DFT results

- hydroxylated β-Ga2O3(010), with 5.8 terminal OH and 5.8 bridging OH per nm², O atom (in C4H10AlO; bonded to C and Al, and to Ga of the surface; accepting an H bond from O) of the adsorbed product of the step O-H* + AlMe2(OiPr) → O-AlMe(OiPr)* + CH4, coverage 0.73 per nm²: r2SCAN ΔSCF on r2SCAN+rVV10 geometries (remark: its lab check passed, but had no case like this; the product may have lower forms) O 1s binding energy (referenced to the vacuum level of the adsorbate-free surface, calibrated to one measured line) 536.57 eV, O 1s core-level shift with respect to the substrate line 0.83 eV, initial-state contribution to the O 1s core-level shift relative to the substrate peak 0.33 eV, screening component of the substrate-referenced oxygen 1s binding-energy shift 0.50 eV
- W(110) (clean surface), O atom (in C5H13O2Si; bonded to C and Si, and to W of the surface; one of 2 alike) of reacted Si(nPr)(OMe)3 (split into C5H13O2Si (on W) and CH3O (on W)), adsorbate coverage of 0.67 per nm²: r2SCAN ΔSCF on r2SCAN+rVV10 geometries (remark: its lab check passed, but had no case like this; other products may be lower) O 1s BE (vs. E<sub>F</sub>, one-point calibration to experiment) 532.42 eV
- a-SiO<sub>2</sub> functionalized with OH at 4.1 groups/nm², surface O atom (bonded to Si, and to Si of the adsorbate; 0.4 Å below the adsorbate-free surface's top heavy atom) beside the adsorbed product of the step O-SiHMe(OEt)* + H2O → O-SiHMe(OH)* + EtOH (earlier: SiHMe(OEt)2 binds at O-H and loses OEt as EtOH), adsorbate coverage of 0.69 per nm²: r2SCAN ΔSCF on r2SCAN+rVV10 geometries (remark: its lab check passed, but had no case like this; one small patch, and a learned potential made the glass; the surface is metastable, as it has a lower form; the product may have lower forms) O 1s binding energy (referenced to the vacuum level of the adsorbate-free surface, calibrated to one measured line) 537.95 eV, O 1s core-level shift with respect to the substrate line -0.25 eV, initial-state contribution to the O 1s core-level shift relative to the substrate peak -0.35 eV, screening component of the substrate-referenced oxygen 1s binding-energy shift 0.10 eV
- hydroxylated hexagonal La2O3(0001), with 10.0 OH per nm², surface O atom (bonded to 3 La, and to Al of the adsorbate; 0.3 Å below the adsorbate-free surface's top heavy atom) beside the adsorbed product of the step O-H* + AlMe3 → O-AlMe2* + CH4, coverage 0.83 per nm²: r2SCAN ΔSCF on r2SCAN+rVV10 geometries (remark: its lab check passed, but had no case like this; one of several forms of this termination; the surface is metastable, as it has a lower form; the product may have lower forms; a little less sure, as it converged slowly) O 1s binding energy (referenced to the vacuum level of the adsorbate-free surface, calibrated to one measured line) 532.57 eV
- bare Rh(111), O atom (in C5H7CuO2; bonded to C and Cu; one of 2 alike) of the adsorbed product of the step Cu(acac)2 → Cu(acac)* + acac*, coverage 1.01 per nm²: RPBE ΔSCF on r2SCAN+rVV10 geometries (remark: its lab check passed, but had no case like this; the product may have lower forms) O 1s BE (vs. E<sub>F</sub>, one-point calibration to experiment) 530.82 eV
- NH<sub>2</sub>- and NH-covered beta-phase Si<sub>3</sub>N<sub>4</sub>(0001) (6.0 and 6.0 per nm², respectively), O atom (in C4H10O2Sb; bonded to C and Sb; one of 2 alike) of the adsorbed product of the step N-H* + Sb(OEt)3 → N-Sb(OEt)2* + EtOH, adsorbate coverage of 0.67 per nm²: r2SCAN ΔSCF on r2SCAN+rVV10 geometries (remark: its lab check passed, but had no case like this; the product may have lower forms; less sure, as electrons probably drifted into a level that the hole pulls down) O 1s binding energy (referenced to the vacuum level of the adsorbate-free surface, calibrated to one measured line) 535.31 eV
- Ir(111) (clean surface), O atom (bonded to H and C, and to Ir of the surface) of intact adsorbed tBuOH, adsorbate coverage of 0.98 per nm²: RPBE ΔSCF on r2SCAN+rVV10 geometries (remark: its lab check passed, but had no case like this) O 1s BE (vs. E<sub>F</sub>, one-point calibration to experiment) 532.40 eV
- hydroxylated (-111) face of monoclinic-phase HfO<sub>2</sub> bearing 2.3 terminal and 2.3 bridging OH groups per square nanometer, O atom (in C8H19HfO3; bonded to C and Hf) of the adsorbed product of the step O-Hf(OtBu)3* + H2O → O-Hf(OH)(OtBu)2* + tBuOH (earlier: Hf(OtBu)4 binds at O-H and loses OtBu as tBuOH), adsorbate coverage of 0.76 per nm²: HSE06 ΔSCF on r2SCAN+rVV10 geometries (remark: its lab check passed, but had no case like this; the product may have lower forms) O 1s binding energy (referenced to the vacuum level of the adsorbate-free surface, calibrated to one measured line) 536.26 eV, O 1s core-level shift with respect to the substrate line 1.07 eV
- Al(111) (clean surface), O atom (bonded to H and C, and to Al of the surface) of intact adsorbed hexafluoroacetylacetone (enol), adsorbate coverage of 0.91 per nm²: RPBE ΔSCF on r2SCAN+rVV10 geometries (remark: its lab check passed, but had no case like this) O 1s BE (vs. E<sub>F</sub>, one-point calibration to experiment) 533.73 eV
- Ge(100)-(2×1) with the dangling bond of every dimer atom saturated by one H, O atom (in HO3; bonded to O, and to Ge of the surface) of reacted O3 (turned into HO3 (with H from the slab, on Ge)), adsorbate coverage of 0.78 per nm²: HSE06 ΔSCF on r2SCAN+rVV10 geometries (remark: other products may be lower; less sure, as electrons probably drifted into a level that the hole pulls down) O 1s binding energy (referenced to the vacuum level of the adsorbate-free surface, calibrated to one measured line) 536.56 eV
- fully oxygen-covered TiN(111), with the O adatoms extending the N sublattice and a third of them carrying H, surface O atom (bonded to 3 Ti, and to Ti of the adsorbate; level with the adsorbate-free surface's top heavy atom; one of 3 alike) beside the adsorbed product of the step O-H* + TiCl4 → O-TiCl3* + HCl, adsorbate coverage of 1.08 per nm²: PBEsol ΔSCF on r2SCAN+rVV10 geometries (remark: its lab check passed, but had no case like this; an idealized termination; the product may have lower forms) O 1s BE (vs. E<sub>F</sub>, one-point calibration to experiment) 530.68 eV
- surface-hydroxylated m-ZrO<sub>2</sub>(-111) (4.5 OH_br/nm²), O atom (bonded to H and O; donating an H bond to O) of intact adsorbed H2O2, adsorbate coverage of 0.75 per nm²: HSE06 ΔSCF on r2SCAN+rVV10 geometries (remark: its lab check passed, but had no case like this; at best metastable, as a reacted form is lower; a bond of the surface opens; less sure, as electrons probably drifted into a level that the hole pulls down) O 1s binding energy (referenced to the vacuum level of the adsorbate-free surface, calibrated to one measured line) 537.97 eV, O 1s core-level shift with respect to the substrate line 3.33 eV
- hydroxylated (0001) surface of wurtzite ZnO with 5.6 bridging OH groups per nm², surface O atom (bonded to Zn, and to Si of the adsorbate; accepting an H bond from O; 0.6 Å above the adsorbate-free surface's top heavy atom) beside reacted trisilylamine (split into H8NSi3 (on O and Zn) and H (on Zn)), adsorbate coverage of 0.92 per nm²: r2SCAN ΔSCF on r2SCAN+rVV10 geometries (remark: its lab check passed, but had no case like this; the slab has an unscreened polarization field; the slab's own field lowers the top's lines by roughly 0.2 eV against the substrate's; other products may be lower) O 1s binding energy (referenced to the vacuum level of the adsorbate-free surface, calibrated to one measured line) 533.84 eV, O 1s core-level shift with respect to the substrate line 0.56 eV, initial-state contribution to the O 1s core-level shift relative to the substrate peak -0.33 eV
- amorphous InGaZnO4 with 6.9 OH per nm², surface O atom (bonded to Ga, Zn and In, and to In of the adsorbate; 2.0 Å below the adsorbate-free surface's top heavy atom) beside the adsorbed product of the step O-In(acac)2* + H2O → O-In(OH)(acac)* + Hacac (earlier: In(acac)3 binds at O-H and loses acac as Hacac), coverage 0.86 per nm²: PBEsol ΔSCF on r2SCAN+rVV10 geometries (remark: its lab check passed, but had no case like this; one small patch, and a learned potential made the glass; the surface is metastable, as it has a lower form; the product may have lower forms) O 1s binding energy (referenced to the vacuum level of the adsorbate-free surface, calibrated to one measured line) 535.13 eV, O 1s core-level shift with respect to the substrate line 0.48 eV
- AlN(10-10), with one F on each top Al and one H on each top N, O atom (bonded to Mo; one of 2 alike) of intact adsorbed MoO2Cl2, adsorbate coverage of 1.08 per nm²: HSE06 ΔSCF on r2SCAN+rVV10 geometries (remark: its lab check passed, but had no case like this) O 1s binding energy (referenced to the vacuum level of the adsorbate-free surface, calibrated to one measured line) 537.15 eV
- Mo(110)/m-HfO<sub>2</sub>(010)/Mo(110) stack with 5.6 extra O atoms per nm², O atom (bonded to 1 Al at 2.06 Å and 3 Hf at 2.08 to 2.23 Å; bonded to the added Al; 4.4 Å into the monoclinic HfO2(010) from the electrode's outer plane) at Al on Hf's site (3.3 Å into the monoclinic HfO2(010) from the electrode's outer plane) in a stack: LAK ΔSCF on r2SCAN geometries (remark: atoms' shifts narrowly missed their lab check; one small model of the interface; atoms move off their sites; the oxide's binding energies are probably too high) Fermi-level-referenced O 1s binding energy (calibrated with one measured line) 531.12 eV
- bare, unpassivated (111) Cu<sub>2</sub>O, surface O atom (bonded to H and Cu, and to Si of the adsorbate; donating an H bond to O; 1.1 Å above the adsorbate-free surface's top heavy atom) beside reacted SiHMe3 (split into C3H9Si (on O) and OH (with O from the slab, with no bond to the surface)), adsorbate coverage of 0.81 per nm²: PBEsol ΔSCF on r2SCAN+rVV10 geometries (remark: its lab check passed, but had no case like this; another termination may be more stable; the surface is metastable, as it has a lower form; includes a rearrangement of the slab; other products may be lower) O 1s binding energy (referenced to the vacuum level of the adsorbate-free surface, calibrated to one measured line) 537.92 eV, O 1s core-level shift with respect to the substrate line 1.91 eV
- bare, unpassivated (100) MgO, surface O atom (bonded to 5 Mg, and to Al of the adsorbate; 0.3 Å above the adsorbate-free surface's top heavy atom) beside intact adsorbed AlMe2(OiPr), adsorbate coverage of 0.71 per nm²: PBEsol ΔSCF on r2SCAN+rVV10 geometries (remark: its lab check passed, but had no case like this) O 1s binding energy (referenced to the vacuum level of the adsorbate-free surface, calibrated to one measured line) 534.95 eV, O 1s core-level shift with respect to the substrate line 0.91 eV
- hydroxylated anatase TiO2(001), with 4.7 terminal OH per nm², surface O atom (bonded to Ti, and to Ga of the adsorbate; accepting an H bond from O; 0.1 Å below the adsorbate-free surface's top heavy atom) beside the adsorbed product of the step O-H* + GaMe3 → O-GaMe2* + CH4, coverage 0.78 per nm²: HSE06 ΔSCF on r2SCAN+rVV10 geometries (remark: its lab check passed, but had no case like this; the real surface's full reconstruction is left out; the product may have lower forms) O 1s binding energy (referenced to the vacuum level of the adsorbate-free surface, calibrated to one measured line) 535.51 eV, O 1s core-level shift with respect to the substrate line -0.25 eV
- hydroxylated bixbyite In2O3(111), with 3.4 bridging OH per nm², O atom (in C2H6InO3; bonded to 2 O) of the adsorbed product of the step O-InMe2* + O3 → O-InMe(CH2-OOOH)* (earlier: InMe3 binds at O-H and loses Me as CH4), coverage 0.56 per nm²: HSE06 ΔSCF on r2SCAN+rVV10 geometries (remark: its lab check passed, but had no case like this; the product may have lower forms; less sure, as electrons probably drifted into a level that the hole pulls down) O 1s binding energy (referenced to the vacuum level of the adsorbate-free surface, calibrated to one measured line) 539.37 eV, O 1s core-level shift with respect to the substrate line 5.54 eV
- Ru(0001) (clean surface), O atom (bonded to C, and to Ru of the surface; one of 3 alike) of intact adsorbed Cr(CO)6, adsorbate coverage of 0.99 per nm²: PBEsol ΔSCF on r2SCAN+rVV10 geometries (remark: its lab check passed, but had no case like this; at best metastable, as a reacted form is lower) O 1s BE (vs. E<sub>F</sub>, one-point calibration to experiment) 530.98 eV
- bare α-Al2O3(0001), surface O atom (bonded to 4 Al; level with the adsorbate-free surface's top heavy atom) beside reacted WCl6 (split into Cl5OW (with O from the slab, on Al) and Cl (on Al)), coverage 0.73 per nm²: HSE06 ΔSCF on r2SCAN+rVV10 geometries (remark: its lab check passed, but had no case like this; other products may be lower) O 1s binding energy (referenced to the vacuum level of the adsorbate-free surface, calibrated to one measured line) 536.54 eV, O 1s core-level shift with respect to the substrate line 1.31 eV
- Co(0001) (clean surface), O atom (bonded to H and O) of intact adsorbed H2O2, adsorbate coverage of 1.19 per nm²: PBEsol ΔSCF on r2SCAN+rVV10 geometries (remark: at best metastable, as a reacted form is lower) O 1s BE (vs. E<sub>F</sub>, one-point calibration to experiment) 531.64 eV
- bare GaN(10-10), O atom (bonded to C; one of 5 alike) of intact adsorbed Mo(CO)6, coverage 1.01 per nm²: r2SCAN ΔSCF on r2SCAN+rVV10 geometries (remark: its lab check passed, but had no case like this) O 1s binding energy (referenced to the vacuum level of the adsorbate-free surface, calibrated to one measured line) 538.54 eV
- bare GaAs(110), O atom (bonded to C; one of 2 alike) of intact adsorbed CoCp(CO)2, coverage 0.74 per nm²: HSE06 ΔSCF on r2SCAN+rVV10 geometries (remark: its lab check passed, but had no case like this; less sure, as electrons probably drifted into a level that the hole pulls down) O 1s binding energy (referenced to the vacuum level of the adsorbate-free surface, calibrated to one measured line) 538.75 eV
- hydroxylated rutile SnO<sub>2</sub>(110) with 4.7 terminal and 4.7 bridging OH per nm², surface O atom (bonded to 2 Sn, and to Ga of the adsorbate; 0.7 Å below the adsorbate-free surface's top heavy atom) beside the adsorbed product of the step O-H* + GaEt3 → O-GaEt2* + C2H6, adsorbate coverage of 0.78 per nm²: PBEsol ΔSCF on r2SCAN+rVV10 geometries (remark: its lab check passed, but had no case like this; the product may have lower forms) O 1s binding energy (referenced to the vacuum level of the adsorbate-free surface, calibrated to one measured line) 535.99 eV, O 1s core-level shift with respect to the substrate line 0.05 eV
- a-Al<sub>2</sub>O<sub>3</sub> between two Mo(110) contacts (6.2 extra O/nm²), O atom (bonded to 2 Al at 1.72 to 1.86 Å and 1 La at 2.29 Å; bonded to the added La; 3.5 Å into the amorphous Al2O3 from the electrode's outer plane) at La on Al's site (2.4 Å into the amorphous Al2O3 from the electrode's outer plane) in a stack: r2SCAN ΔSCF (remark: atoms' shifts narrowly missed their lab check; one small model of the interface; the stack has a lower, rebuilt form; the oxide's binding energies are probably too high) Fermi-level-referenced O 1s binding energy (calibrated with one measured line) 530.72 eV
- Pd(111) (clean surface), O atom (in OH; bonded to H, and to Pd of the surface; accepting an H bond from O) of reacted H2O2 (split into 2 × OH (on Pd)), adsorbate coverage of 0.95 per nm²: RPBE ΔSCF on r2SCAN+rVV10 geometries (remark: other products may be lower) O 1s BE (vs. E<sub>F</sub>, one-point calibration to experiment) 529.55 eV
- Mo(110)-(2×1) with 0.5 ML of O in threefold hollow sites, O atom (in C13H17HfO; bonded to C and Hf, and to Mo of the surface) of reacted Hf(MeCp)2Me(OMe) (split into C13H17HfO (on Mo and O) and CH3 (on Mo)), adsorbate coverage of 0.55 per nm²: r2SCAN ΔSCF on r2SCAN+rVV10 geometries (remark: its lab check passed, but had no case like this; other products may be lower) O 1s BE (vs. E<sub>F</sub>, one-point calibration to experiment) 531.56 eV
- bare, unpassivated (110) In<sub>0.5</sub>Ga<sub>0.5</sub>As, O atom (bonded to O, and to Ga of the surface) of intact adsorbed O3, adsorbate coverage of 0.69 per nm²: HSE06 ΔSCF on r2SCAN+rVV10 geometries (remark: its lab check passed, but had no case like this; the alloy is an ordered stand-in; at best metastable, as a reacted form is lower; less sure, as electrons probably drifted into a level that the hole pulls down) O 1s binding energy (referenced to the vacuum level of the adsorbate-free surface, calibrated to one measured line) 535.70 eV